DFT results

crystal	system	method	result
TiN(111), with a full layer of NH in the places of the next N	reaction N-H* + AlMe3 → N-AlMe2* + CH4 (first ligand exchange), 0.93 nm² cell	r²SCAN+rVV10	Bader charge of the reacting N atom at the transition state -1.78 e; Bader charge of the reacting H atom at the transition state 0.34 e; Bader charge of the reacting Al atom at the transition state 2.42 e; Bader charge of the reacting C atom at the transition state -0.53 e
H-precovered InN(000-1)	reaction AlCH3(g) + H* → AlH(CH3)* (insertion in a surface bond) at a surface N atom, H adatoms at 0.75 per surface atom, 1.30 nm² cell	r²SCAN+rVV10	Bader charge of the reacting N atom at the transition state -1.49 e; Bader charge of the reacting H atom at the transition state -0.32 e; Bader charge of the reacting Al atom at the transition state 2.32 e